Calculated properties

Formula	Symmetry	Case	Method	Remark	Result
alpha-quartz germania	-	(F_{O}–Si_{Ge}) defect complex, charge +1, C1 symmetry, local vibrational mode: the 9th highest of 9, in a phonon gap	r2SCAN	may lie within the host's longitudinal optical band	share of the mode's kinetic energy (on an O 1.62 Å from the defect's Si, the 3rd highest in share of 3 such) 0.03; share of the mode's kinetic energy (on a nearby Ge, the 3rd highest in share of 3 such) 0.03
O-site N near the a-HfO2/a-SiO2 interface	-	1.3 Å into the amorphous HfO2 from interface 1, at a site bonded to 3 Hf	HSE06	one site in one model	net spin moment (charge state 0) 1 μB; length of the N atom's shortest bond, to Hf (charge state 0) 2.138 Å; intrinsic atomic orbital (IAO) charge of the N atom (charge state 0) -0.69 e; largest Hirshfeld spin of one atom, on N (charge state 0) 0.75 μB
vacancy-compensated Nd-doped ZrO2 (monoclinic, P21/c) with 6.25% Nd on cation sites and 1.56% vacancies on O sites	-	clamped to the polar phase's (001) plane at 0% biaxial strain, in its own lowest orientation, one quasi-random Zr30Nd2O63 cell	LDA	not checked against measurements	shortest edge of the pseudocubic cell 5.039 Å; middle edge of the pseudocubic cell 5.234 Å; longest edge of the pseudocubic cell 5.250 Å
AlI3 adsorbate on D0₂₃-type ZrAl3(110), Al termination	-	-	rev-vdW-DF2	this method missed its lab check; some starts fell apart, so it may be short-lived	adsorption energy (negative if bound) -2.56 eV; formation energy (against Al(s), HI(g) and H2(g)) -5.27 eV
P6₃mc phase of AlN with 1.39% of its aluminum atoms replaced by carbon (6.7×10²⁰ cm⁻³)	-	periodic array of neutral dopants, at the undoped r2SCAN lattice, site symmetry m, no spin-orbit coupling	TASK on r²SCAN geometries	not checked against measurements; another form is close in energy, and other methods may prefer it	calculated mean energy of the second-lowest minority-spin impurity band in the gap (above the valence band edge) 5.47 eV; calculated bottom of the second-lowest minority-spin impurity band in the gap (above the valence band edge) 5.38 eV; calculated top of the second-lowest minority-spin impurity band in the gap (above the valence band edge) 5.50 eV; filling of the second-lowest minority-spin impurity band in the gap 0.0 %; share on C of the second-lowest minority-spin impurity band in the gap 50 %; share on C's neighbors of the second-lowest minority-spin impurity band in the gap 12 %
HfZrO4	Pc	Si on Hf's site next to W on Hf's site, polar orthorhombic phase, Hf and Zr in alternate (001) planes, charge -1, spin 3/2, about C1 symmetry, nucleus: Zr with 7 O at 2.06 to 2.30 Å, 3.34 Å from the atom with the most spin	r²SCAN on HSE06 geometries	not checked against measurements	quadrupole coupling eQVzz/h of ⁹¹Zr 28.0 MHz
zinc monoxide	-	Tc substituting for Zn, charge +2, spin 1/2, about Cs symmetry, nucleus: Zn with 4 O at 1.91 to 2.19 Å, 3.02 Å from the atom with the most spin	HSE06	the ground state is unsure; the isotropic part lacks core polarization	principal ⁶⁷Zn hyperfine value (smallest in size) 16.4 MHz; principal ⁶⁷Zn hyperfine value (middle in size) 16.6 MHz; principal ⁶⁷Zn hyperfine value (largest in size) 17.9 MHz
zinc-blende ZnS	F-43m	N on S's site, charge -1, Td symmetry	RPBE at r²SCAN's lattice	-	mean distance from N to 4 Zn neighbours (for the defect's N, 64-site cell, one k-point) 1.965 Å
α-beryllium oxide	-	(F_{O}–V_{Be}) defect complex, in its lowest form at each charge	HSEsol	not checked against measurements	relaxation volume (charge 0) 2.5 Å³; slope of the formation energy with tensile biaxial strain in the (001) plane (charge 0) -48 meV/%; slope of the formation energy with tensile strain under uniaxial stress along [100] (charge 0, minimum over orientations) -35 meV/%; slope of the formation energy with tensile strain under uniaxial stress along [100] (charge 0, maximum over orientations) 1 meV/%
gallium nitride	-	(P_{N}–S_{N}) defect complex, charge +1, C1 symmetry, atom: the defect's P, with 4 Ga as neighbours	r2SCAN	-	on-site force constant (stiffest axis, with all other atoms held) 24.0 eV/Å²; on-site force constant (middle axis, with all other atoms held) 22.5 eV/Å²; on-site force constant (softest axis, with all other atoms held) 20.5 eV/Å²
platinum	Fm-3m	open [11-2] step on the (111) surface, unreconstructed, one layer high, from the vicinal (132) surface with terraces 5.5 Å wide	RPBE on rescaled PBEsol geometries	such dipoles came out smaller than the few measured ones	step dipole moment per period (positive if it lowers the work function) 0.185 D
(10-10) surface of AlN with one NH2 group bound to each outermost aluminum atom and one hydrogen atom to each outermost nitrogen atom	-	C atom (in C5H7O2, which has no bond to the surface; bonded to 3 H and C; one of 2 alike) of reacted acetylacetone (enol) (split into C5H7O2 (with no bond to the surface) and H (on N)), coverage 1.08 per nm²	HSE06 ΔSCF on r²SCAN+rVV10 geometries	its lab check passed, but had no case like this; other products may be lower	core-level C 1s binding energy (from the vacuum level of the adsorbate-free surface, calibrated to one measured line) 289.34 eV
Si dangling bond back-bonded to two N and one O near the Si2N2O/Si(001) interface	-	3.4 Å into the amorphous Si2N2O from interface 2, total charge 0, reaction: Si• + H2 → Si-H + H	HISS	one path at one site in one model; an end point may not be fully relaxed; not checked against measurements	reaction energy from separated reactants to separated products 0.72 eV
C-type yttria	-	Cl_{O} center, charge 0, spin 1/2, about C1 symmetry, nucleus: Y with 5 O at 2.18 to 2.44 Å and 1 Cl at 2.64 Å, with the most spin	r²SCAN on HSE06 geometries	hardly checked against measurements for such a metal; the orbital term is left out, and may be large; the isotropic part lacks core polarization	isotropic ⁸⁹Y hyperfine coupling a -83.0 MHz; axial ⁸⁹Y hyperfine coupling b (A∥ = a + 2b) -4.90 MHz
clean InN(0001) with a 2×2 In-adatom reconstruction	-	neutral Sb atom on N's site, 1.30 nm² cell	r²SCAN+rVV10	includes a rearrangement of the surface; its electronic state is in doubt	mean length of the Sb atom's bonds to the host (in the second atomic layer) 2.77 Å
SiF3-OSi(OSiH3)3 + H2O + H3PO4 in water, first intermediate of Si-O bond hydrolysis (cluster model of SiO2)	-	3 further explicit waters, etchant at 1 mol/L, associative path; at this point: adduct	B3LYP-D4/C-PCM	-	Si-O distance (bond to the leaving group) 1.639 Å
the reaction AlCl3* → AlCl2* + Cl* on Al-terminated RuAl(100) precovered with 2.5 Me-amd per nm²	-	1.61 nm² cell, Me-amd: N,N'-dimethylacetamidinate	r²SCAN+rVV10//rev-vdW-DF2	the same calculation in rev-vdW-DF2 missed its lab check on clean surfaces' barriers; the barrier may be too high, as the path starts above the reactants' lowest state; the saddle has no imaginary mode on a rigid slab; the clean surface's cell may differ in width; the clean surface's value is doubtful	energy of the transition state less that on the clean surface, both relative to the gas -0.03 eV
pristine Si(100) in the p(2×2) asymmetric-dimer structure	-	one impact of a neutral 15 eV Ar atom, incident along the normal, on a line that passes 1.79 Å from Si at the top and 0.84 Å from Si 1.4 Å below the top, slab at 0 K	PBEsol on r²SCAN geometries	not checked against measurements; one trajectory, not a mean; too near zero to tell its sign	lasting energy change (of the relaxed slab and whatever left it, at rest, over the untouched slab and the free projectile) 0.10 eV
alpha-quartz silica	P3221	(B_{Si}–Li_{i}) defect complex, charge +1, spin 1/2, about C1 symmetry, nucleus: Si with 4 O at 1.59 to 1.67 Å, 1.67 Å from the atom with the most spin	DD-PBE0 on HSE06 geometries	-	net spin on the atom (in its Voronoi cell) -0.007 electrons
third transition state in the aqueous cleavage of the Si-O bond of Si(OH)3-OCH3 (a cluster model of deposited SiO2) by H3PO4	-	3 further explicit waters, etchant at 1 mol/L, associative path; at this point: Si-O breaks	ωB97M-V/SMD//B3LYP-D4	-	Si-O Wiberg bond order (bond to the leaving group) 0.21; intrinsic atomic orbital charge on the central Si 1.91 e; intrinsic atomic orbital charge on the leaving O -0.59 e
one O atom adsorbed on bare NiSi(010) (Pnma, b < a and b < c)	-	-	transition-state theory on r²SCAN+rVV10	this method missed its lab check on barriers; probably depends on the cell's size; the thin slab distorts; the surface is metastable, as it has a lower form	rate per path of hopping in the second easiest direction (25 °C) 3.5e-37 s⁻¹; rate per path of hopping in the second easiest direction (100 °C) 2.9e-27 s⁻¹; rate per path of hopping in the second easiest direction (250 °C) 5.8e-16 s⁻¹; rate per path of hopping in the second easiest direction (400 °C) 1.1e-09 s⁻¹
interstitial-type Ag defect near the boundary of non-crystalline HfO2 on non-crystalline InGaZn4O7	-	3.7 Å into the amorphous InGaZn4O7 from interface 2, bonded to 4 O at charge +5, bonded to 3 O + 3 Zn at charge +1	HSE06	one site in one model; a metastable level; the glass itself may hold the carrier; includes a wider rearrangement of the stack; involves a charge at which the stack's own anions bond to each other; the defect moves or rebonds away from this site; its depth differs with its charge; includes rebonding	mass-weighted displacement ΔQ between the charge states (+3/+2) 23.8 amu^½ Å
*Ir(CH2CHCHCH2) → *Ir + *CH2CHCHCH2 on Ir(100)	-	-	rev-vdW-DF2	-	Ir-C distance in the transition state (breaking bond) 2.25 Å; magnitude of the transition state's imaginary frequency (rigid slab) 123 cm-1; net Bader charge on the adsorbate in the transition state -0.24 e; zero-point correction to the forward barrier -0.08 eV
reaction Rh(Me-amd)(CO)2* + O* → Rh(Me-amd)(CO)* + CO2* on Rh(111) precovered with 10.2 O per nm²	-	1.57 nm² cell, Me-amd: N,N'-dimethylacetamidinate	r²SCAN+rVV10//rev-vdW-DF2	the same calculation in rev-vdW-DF2 missed its lab check on clean surfaces' barriers; the barrier may be too high, as the path starts above the reactants' lowest state; the barrier may be too low, as DFT didn't follow the whole path; a lower path may have been missed; DFT didn't follow the whole path; the slab's lower magnetic state isn't used	activation barrier from the separately adsorbed reactants 1.59 eV